Simulation summary

a-In-Ga-Zn-O (In:Ga:Zn = 2:1:1) containing an H_i defect, realization no. 6 of the 171-atom cell
functional: DD-PBE0 + transition-state theory with r2SCAN prefactors
remark: a learned potential made the glass; the activation energy is too high, to judge by measurements
log10 D0 (cm²/s), q = +1, 100–400 °C: -1.6

hydrogen interstitial (H_i) in amorphous In-Ga oxide with In:Ga = 2:1, realization no. 3 of the 180-atom cell
functional: HISS + transition-state theory with r2SCAN prefactors
remark: a learned potential made the glass; the activation energy is too high, to judge by measurements
log10 D0 (cm²/s), q = +1, 100–400 °C: -0.7

O vacancy in amorphous In–Ga–Zn–O with a cation ratio In:Ga:Zn of 4:1:1, realization no. 4 of the 174-atom cell
functional: HSE06 (relaxed in HSE06) + transition-state theory with r2SCAN prefactors
remark: a learned potential made the glass; not checked against measurements; corrected for the glass's own relaxation
log10 D0 (cm²/s), q = +2, 100–400 °C: -0.1

an O vacancy in amorphous InGaZnO4 (cooled at 270 K/ps), 168-atom sample no. 4
functional: HSE06 + transition-state theory with r2SCAN prefactors
remark: a learned potential made the glass; not checked against measurements; corrected for the glass's own relaxation
log10 D0 (cm²/s), q = +2, 100–400 °C: -1.3